Calculated properties

Task: estimate the RPBE result for NiBaS₂ (P4/nmm) (uniaxially strained by -2% along [110]) (remark: doubtful).
Answer: density of states within about 0.2 eV of the Fermi level 0.469 states/eV per atom

Q: What does DFT (PBEsol) give for Pt₅PdGe₃ (Amm2)?
A: The density of states within about 0.2 eV of the Fermi level is 0.213 states/eV per atom.

Q: What does r2SCAN meta-GGA give for WNb (Cmmm)?
A: The density of states within about 0.2 eV of the Fermi level is 0.644 states/eV per atom, the mean Fermi velocity is 7.266 10⁵ m/s, the shear modulus (Hill average) is 72.11 GPa and the Young's modulus (Hill average) is 196.9 GPa.

Task: estimate the DFT-LDA result for a 2D sheet of ZrSeTe (+2% equibiaxial in-plane strain).
Answer: density of states within about 0.2 eV of the Fermi level 0.185 states/eV per atom, energy relative to the unstrained cell 5.925 meV/atom and mean in-plane stress, positive in tension 1.283 N/m

Q: What does r2SCAN meta-GGA give for In3PSb2 (I4/mmm)?
A: The density of states within about 0.2 eV of the Fermi level is 0.551 states/eV per atom.

Q: What does DFT (PBEsol) give for NiRu (Pm-3m)?
A: The density of states within about 0.2 eV of the Fermi level is 1.129 states/eV per atom, the mean Fermi velocity is 4.264 10⁵ m/s, the Drude plasma energy (mean over directions) is 7.463 eV and the resistivity times mean free path, ρλ (mean over directions) is 4.661 10⁻¹⁶ Ω m².

Task: estimate the PW91 result for gamma-Nb₄N₃.
Answer: density of states within about 0.2 eV of the Fermi level 0.411 states/eV per atom

Q: What does DFT (PBEsol) give for In2AlAsSb2 (F222)?
A: The density of states within about 0.2 eV of the Fermi level is 0.405 states/eV per atom.

Task: estimate the DFT (PBE) result for VGaSr₂O₆ (P4/mmm).
Answer: density of states within about 0.2 eV of the Fermi level 0.096 states/eV per atom

Task: estimate the DFT (PBEsol) result for AlBiPAs (Pmm2) (at 1 gigapascals) (remark: doubtful).
Answer: density of states within about 0.2 eV of the Fermi level 0.190 states/eV per atom

Q: What does rSCAN give for NbTiN₂ (C2/m) (uniaxially strained by -1.5% along [010])?
A: The density of states within about 0.2 eV of the Fermi level is 0.421 states/eV per atom, the energy relative to the unstrained cell is 2.881 meV/atom and the uniaxial stress, positive in tension is -5.499 GPa.

Q: What does DFT (PBEsol) give for RuScLa₂O₆ (P4/mmm) (at 1.5 gigapascals)?
A: The density of states within about 0.2 eV of the Fermi level is 0.338 states/eV per atom.

Task: estimate the RPBE result for Sn₂CuCoNb₂ (P3m1) (uniaxially strained by +1.5% along [11̄00]).
Answer: density of states within about 0.2 eV of the Fermi level 0.814 states/eV per atom

Task: estimate the revTPSS result for B1 CdTe (uniaxially strained by -0.75% along [110]).
Answer: density of states within about 0.2 eV of the Fermi level 0.390 states/eV per atom and mean Fermi velocity 5.311 10⁵ m/s

Task: estimate the DFT (PBE) result for CoRuAl2 (Fm-3m) (remark: doubtful).
Answer: density of states within about 0.2 eV of the Fermi level 0.504 states/eV per atom

Q: What does DFT (PBE) give for PtPdCo (P3m1)?
A: The density of states within about 0.2 eV of the Fermi level is 1.118 states/eV per atom, the mean Fermi velocity is 3.656 10⁵ m/s, the spin polarisation near the Fermi level is -66.51 %, the largest spin moment on one atom is 2.018 μB, the Drude plasma energy (mean over directions) is 6.559 eV and the Drude plasma energy (in the basal plane) is 7.083 eV.